Computed values

Formula & Symmetry & System & Theory & Result & experiment \\
\hline
SrPt2B & P6222 & (11-22) surface & r²SCAN & WF 3.3 eV & - \\
AgMnF₆ (silver manganese fluoride) & P1̄, #2 & (010) face & r²SCAN & IP 9.1 eV & - \\
Li₂HgSnSe₄ (lithium mercury tin selenide) & I4̄2m, #121 & - & r2SCAN+rVV10 & calculated smallest direct gap 1.26 eV & Li2HgSnSe4 (Pmn21): band gap 1.93 eV (single crystal) \\
Mn2Ni5Ge & P4/mmm & - & r²SCAN & bulk modulus 176 GPa & - \\